Calculated properties

single iron adatom at a close-packed step of Nb(110)
functional: PBEsol
remark: the same calculation in r2SCAN+rVV10 missed its lab check on metal adatoms; the adatom is metastable, as it's lower once it enters or rearranges the surface
adsorption energy at the base of the step, with respect to an isolated atom (negative means binding): -5.270 eV

amorphous In-Zn-O with In:Zn = 1:3, O atom (bonded to 1 In and 3 Zn; 2.81 Å from the defect) at an O vacancy with one H 3.9 Å away (charge -1; as H on metal; the missing O was bonded to 1 In and 3 Zn; the metals nearest to the vacant site are Zn at 1.5 Å, Zn at 1.7 Å, Zn at 1.8 Å, Zn at 2.6 Å and Zn at 2.9 Å)
functional: r2SCAN
remark: not checked against measurements; a learned potential made the glass; metals trap two of the electrons, and in HSE06 such forms are almost never as stable as charge +1; without the cell's charged background, about 0.2 eV higher per unit of positive charge; with the core hole its sign may differ
initial-state chemical shift of the O 1s binding energy from its mean in the defect-free film: 0.07 eV
O 1s binding energy shift in the initial-state approximation, relative to the same atom without the defect: -0.08 eV

am-Al2O3 with a surface F concentration of 7.2 at./nm², surface Al atom (bonded to F and 3 O, and to O of the adsorbate; 1.5 Å below the adsorbate-free surface's top heavy atom) beside intact adsorbed AlMe2(OiPr), areal coverage of 0.90 per square nanometer
functional: r²SCAN+rVV10
remark: one small patch, and a learned potential made the glass; the surface is metastable, as it has a lower form; a bond of the surface opens
bond distance R(Al–F): 1.82 angstrom
min. Al-O bond distance: 1.85 angstrom
Al-O bond length (max): 1.97 angstrom
Al(surface)-O(adsorbate) bond distance: 1.82 angstrom

gallium arsenide, pair made of a vacant Ga site and Sn on the Ga site (Va_Ga–Sn_Ga), spin-polarized, total moment 2 μB at charge state 0 and 1 μB at charge state -1
functional: r2SCAN
remark: the carrier changes its orbital on the way; depends on the cell's size; from an extrapolated curve; such barriers missed their lab check, and real ones can be far lower
height of the crossing point above the initial-state minimum in the configuration coordinate diagram, electron capture at q = 0: 1.10 eV
classical thermal barrier for hole capture from the 1D configuration-coordinate model, starting charge state -1: 0.06 eV

AbC BcA parallel bilayer of CdI2-structured CaBr2, stacking order: bottom → top, anions: uppercase
functional: r²SCAN+rVV10
remark: not checked against measurements
stacking energy relative to AbC AbC: -2.51 meV per unit cell

clean molybdenum (110) surface, ordered monolayer of the carboxylic acid C12H25NO2 (R-COOH → RCOO* + ½ H2, R = 11-aminoundecyl), areal density 4.77 nm⁻², 1-molecule supercell
functional: optB88-vdW on rev-vdW-DF2 geometries
remark: not checked against measurements; a carboxylate has bent over, and binds through its carbon too
monolayer formation energy per molecule from the uncoated substrate and the vapor (negative values favorable): -3.70 eV

hafnon (hafnium silicate), pair made of a vacant O site and Ti on the Hf site (Va_O–Ti_Hf), q = -1, S = 1/2, approximate Cs symmetry
functional: DD-PBE0 on HSE06 geometries
summed spin population Σρ(Hf): 0.00 electrons
summed spin population Σρ(O): 0.06 electrons
summed spin population Σρ(Si): -0.01 electrons
summed spin population Σρ(Ti): 0.95 electrons

Rh in Fm-3m, randomly placed Ru atoms on Rh sites, 12.0 per 100 lattice sites
functional: LDA on PBEsol geometries
density of states at the Fermi level: 1.1 states/(eV atom)

gas-phase reaction MoF6 + HBr → MoBrF5 + HF
functional: ωB97M-V//ωB97X-D3(BJ)
ratio of the Eckart tunneling-corrected to the uncorrected rate constant for the highest TS at 100 °C: 1.4
ratio of the Eckart tunneling-corrected to the uncorrected rate constant for the highest TS at 200 °C: 1.2
ratio of the Eckart tunneling-corrected to the uncorrected rate constant for the highest TS at 300 °C: 1.1
ratio of the Eckart tunneling-corrected to the uncorrected rate constant for the highest TS at 400 °C: 1.1

amorphous In-Ga-Zn oxide (In:Ga:Zn = 5:1:3), Zn atom (neighbours O at 1.93, 1.96, 2.02 and 2.07 Å; nearest metal Zn at 3.00 Å; 3.52 Å from the defect) at interstitial H (charge +1; as a hydroxyl; nearest metals Zn at 2.4 Å, Ga at 2.4 Å, In at 2.4 Å, In at 2.5 Å and Zn at 2.6 Å)
functional: HSE06 on r²SCAN geometries
remark: such values missed their lab check; a learned potential made the glass; the sign means little, as η is near 1
electric quadrupole interaction constant C_Q(⁶⁷Zn): -26.9 MHz
electric-field-gradient (EFG) asymmetry η: 0.86

Ge/Si(001)-2×1 with its top layer made of Ge and nothing else adsorbed, reaction SnH2* → SnH* + H* (decomposition of an adsorbed fragment; the group's H moves to a surface Ge atom that is two bonds from its site) bridging the two atoms of one dimer (Ge and Ge), 2.36 nm² supercell
functional: r²SCAN+rVV10
equilibrium length of the product's newly created H-Ge bond: 1.54 angstrom

gallium nitride, pair made of Mg on the Ga site and In on the Ga site (Mg_Ga–In_Ga), charge state -1
functional: r2SCAN
remark: such values missed their lab check, which had only other elements
mean initial-state Ga 2p binding energy shift of 4 atoms at 2.8 Å from the defect centre, relative to the pristine crystal: -0.52 eV
ΔEB(Ga 2p) w.r.t. perfect bulk (initial-state approx., 1 atom, 3.5 Å from defect center): -0.47 eV
ΔEB(Ga 2p) w.r.t. perfect bulk (initial-state approx., 1 atom, 3.9 Å from defect center): -0.41 eV
mean initial-state Ga 2p binding energy shift of 2 atoms at 4.2 Å from the defect centre, relative to the pristine crystal: -0.47 eV
mean initial-state Ga 2p binding energy shift of 2 atoms at 4.5 Å from the defect centre, relative to the pristine crystal: -0.46 eV

F-43m AlAs with [Sn_Al] = 1.4×10²¹ cm⁻³ (6.25% of Al sites), periodic neutral impurities, r2SCAN lattice of the undoped host, spin-orbit coupling neglected
functional: HSE06 on r²SCAN geometries
remark: not checked against measurements; one dopant per cell can't show mixed charge states
number of free electrons per dopant atom: 1

tantalum nitride in P-6m2, diffusion of interstitial Mg
functional: RPBE on r²SCAN geometries
remark: not checked against measurements
Em in the (001) plane: 2.60 eV
upper-bound activation energy for migration in three dimensions: 4.26 eV
transition-state solution energy of Mg, highest saddle, vs. elemental bulk Mg: 12.55 eV

Co(CH3CH(CH2)NC(CH3)NCH(CH3)CH3) adsorbed on Co/Si-terminated CoSi(100) precovered with 15.4 Si per nm², surface cell area 1.56 nm²
functional: optB88-vdW//rev-vdW-DF2
remark: the same calculation in rev-vdW-DF2 missed its lab check on clean surfaces; the surface itself rearranges; the layer rearranges into a higher form than its reference, and a lower one may exist; the layer is metastable; it binds differently on the clean surface
E_ads − E_ads(clean surface), positive if weaker: -1.04 eV

tungsten at the coincidence-lattice interface of copper (111) with the titanium-terminated (111) face of TiN, 1 solute per 0.66 nm², 4:3 surface unit cell match, twist angle 30°, TiN strain -2.4% and -2.4%
functional: RPBE
remark: the same calculation in r2SCAN missed its lab check; an idealized interface, with no sites tried inside the TiN; the conductor would break within itself first
change in Griffith work of interfacial separation per solute atom (Rice-Wang, negative if embrittling), solute on the copper fracture surface: 0.91 eV

amorphous In-Ga-O with In:Ga = 3:1, O atom (bonded to 3 In and 1 Ga; 2.90 Å from the defect) at an O vacancy (charge +2; the missing O was bonded to 3 In and 1 Ga; nearest metals In at 1.9 Å, In at 2.2 Å, Ga at 2.4 Å, In at 2.6 Å and In at 3.3 Å)
functional: r2SCAN
remark: not checked against measurements; a learned potential made the glass; without the cell's charged background, about 0.2 eV higher per unit of positive charge; with the core hole its sign may differ
initial-state chemical shift of the O 1s binding energy from its mean in the defect-free film: 0.91 eV
O 1s binding energy shift in the initial-state approximation, relative to the same atom without the defect: 0.31 eV

c-boron nitride, pair made of Be on the B site and Be on the B site (Be_B–Be_B), charge -1, spin 1/2, about C2v symmetry, nucleus: Be with 4 N at 1.63 to 1.69 Å, part of the defect, 1.69 Å from the atom with the most spin, mean of 2 alike
functional: HSE06
isotropic hyperfine coupling constant for ⁹Be: 3.31 MHz
⁹Be anisotropic hyperfine parameter b (A∥ = a + 2b): -1.63 MHz
⁹Be quadrupole coupling constant: 0.77 MHz
EFG asymmetry (Vxx − Vyy)/Vzz: 0.54
Voronoi atomic spin population ρ: 0.026 electrons
s-projected spin magnetization within the atom's PAW sphere: -0.002 electrons

α-cristobalite SiO2(101) with 4.9 single silanols per nm², after adding 2.5 HCl per nm², one impact of a neutral 50 eV Ar atom, incident along the normal, on a line that passes 1.64 Å from O 0.3 Å below the top and 1.97 Å from H at the top, slab at 0 K, at the moment of the greatest force on the projectile
functional: RPBE on r²SCAN geometries
remark: not checked against measurements; one trajectory, not a mean
potential energy U, with U = 0 for the slab at rest and the projectile infinitely far away: 22.87 eV

ditungsten carbide in P-31m, dissolved Li, chemical potentials bounded by the elemental phases or spontaneous vacancy formation, competing compounds not considered
functional: PBEsol on r²SCAN geometries
remark: not checked against measurements
W-rich equilibrium activation enthalpy of interstitial diffusion, with its most stable site as the zero of energy: 4.49 eV
C-rich equilibrium activation enthalpy of interstitial diffusion, with its most stable site as the zero of energy: 4.60 eV

bare rutile TiO2(110), ordered monolayer of the sulfonic acid C18H38O3S (R-SO3H → RSO3* + H*, R = octadecyl, H* on a surface anion), 2.61 molecules per nm², 1 per cell
functional: BEEF-vdW on rev-vdW-DF2 geometries
remark: not checked against measurements; sensitive to the slab's thickness
monolayer formation energy per molecule from the uncoated substrate and the vapor (negative values favorable): -2.86 eV

Ru/Au(111) (single adatom, 1.5% biaxial compression)
functional: r²SCAN+rVV10
remark: this method missed its lab check on metal adatoms
ΔE_ads from the free atom (negative = exothermic): -3.134 eV

gas-phase dissociation Hf(NHtBu)(OMe)3⁺ → Hf(NHtBu)(OMe)2⁺ (rearranged) + OCH3
functional: ωB97M-V//ωB97X-D3(BJ)
remark: not checked against measurements
energy of dissociation at 0 K: 3.14 eV

BaZrO3 in the perovskite structure with 1 vacant Ba site and 1 vacant O site for every 8 formula units, lowest-energy arrangement found, fully relaxed cell, space group Amm2, pseudocubic a ≤ b ≤ c
functional: PBEsol
remark: not checked against measurements
unit-cell dimension a: 4.156 angstrom
cell parameter along the b axis: 4.156 angstrom
lattice parameter c: 4.191 angstrom
formula-unit volume: 72.40 Å^3
average cation–anion–cation bond angle between linked octahedra: 170.0 degrees
maximum deviation of the cell angles from 90°: 0.2 degrees

reaction CN* → C* + N* on Ru/Si-terminated CsCl-type RuSi(110) precovered with 14.4 Si per nm², surface cell area 0.97 nm²
functional: rev-vdW-DF2
remark: this method missed its lab check on clean surfaces' barriers; the surface itself rearranges; only an estimate, as no saddle converged
Ea,rev (from separately adsorbed products): 2.74 eV
change in apparent activation energy relative to the clean surface, both measured from the gas phase: -0.77 eV

monolayer of MoS2, one impact of a neutral 25 eV Ne atom, incident along the normal, on a line that passes 1.44 Å from S at the top and 1.89 Å from S at the top, slab at 0 K, at the moment of the greatest force on the projectile
functional: r²SCAN molecular dynamics
remark: one trajectory, not a mean
force on the bombarding species: 12.2 eV/Å
projectile distance to the closest sulfur atom: 1.67 angstrom
signed depth of the projectile from the uppermost host atom (positive downward): -0.59 angstrom
kinetic energy E_kin of the bombarding particle: 16.73 eV

a shorted capacitor of polar (Pca21) HfO2 (001) between Mo(110) electrodes, 8 cation planes thick, bcc Mo strained to fit the film, abrupt single-domain model, polarization counted from cubic fluorite, with 1 O removed for each outermost cation at its top interface, polarized toward the top interface, at the interface that the polarization points toward
functional: r²SCAN+rVV10
remark: not checked against measurements; the film reconstructed here
number of contacts per unit area between film Hf and electrode Mo atoms: 35.7 per nm²
min. contact length (film Hf to electrode Mo): 2.67 angstrom
average contact length d_avg from hafnium in the film to molybdenum in the electrode: 3.25 angstrom

clean cobalt (0001) surface, ordered monolayer of the thiol C12H10S (R-SH → RS* + ½ H2, R = biphenyl-4-yl), areal density 4.76 nm⁻², 2-molecule supercell
functional: rev-vdW-DF2
remark: not checked against measurements
monolayer formation energy per molecule from the uncoated substrate and the vapor (negative values favorable): -2.32 eV
area-normalised energy of reaction between the uncoated substrate and the vapour (negative when exothermic): -11.1 eV/nm²
substrate workfunction (WF) before SAM deposition: 5.23 eV

hydroxylated bixbyite Y2O3(111), with 3.1 bridging OH per nm², O atom (in C2H5O; bonded to C, and to Y of the surface; accepting 2 H bonds from O) of reacted EtOH (split into C2H5O (on Y) and H (on O)), coverage 0.52 per nm²
functional: r²SCAN ΔSCF on r²SCAN+rVV10 geometries
remark: its lab check passed, but had no case like this; other products may be lower
binding energy Eb of the oxygen 1s level with respect to the vacuum level of the surface without adsorbates (calibrated to one measured line): 534.11 eV
oxygen 1s core-electron binding energy shift (ΔCEBE) from the same level in the substrate: 1.22 eV
initial-state term of ΔEB(O 1s) relative to the substrate line: 0.20 eV
core-hole screening contribution to the O 1s BE shift relative to the substrate signal: 1.02 eV

gaseous HtBu-amd, name: N,N'-di-tert-butylacetamidine
functional: binary-encounter-Bethe (BEB) theory on G0W0 levels//ωB97X-D3(BJ)
remark: not checked against measurements
70 eV total electron ionisation (EI) cross-section: 34.0 Å²
100 eV total electron ionisation (EI) cross-section: 33.0 Å²
200 eV total electron ionisation (EI) cross-section: 26.0 Å²
500 eV total electron ionisation (EI) cross-section: 15.2 Å²
1000 eV total electron ionisation (EI) cross-section: 9.17 Å²

wurtzite AlN in P63mc, Sc on Al's site next to a vacancy of Al, net spin 1 μB at charge -2 and 0 μB at charge -3, in a metastable form at charge -2
functional: r2SCAN
remark: the carrier moves to other atoms on the way, and a lower barrier may exist; such barriers missed their lab check, and real ones can be far lower
Marcus barrier height for hole trapping at the defect with charge -3: 1.09 eV

bare monoclinic ZrO2(-111), etch step NF3(g) → 2 F (each on 1 Zr) + F (on 2 Zr) + N (on 1 O), which forms NO, with the surface's Zr-O and Zr-O parted, where the NO is held as a cation (NF3 breaking its N-F bond), 1.33 nm² cell
functional: r²SCAN+rVV10
remark: not checked against measurements
energy barrier from the adsorbed state: 0.25 eV
apparent activation barrier relative to the separated reactants: -0.23 eV
reverse activation barrier, Ea,rev: 5.19 eV
overall barrier (largest rise from any state to a later one): 0.25 eV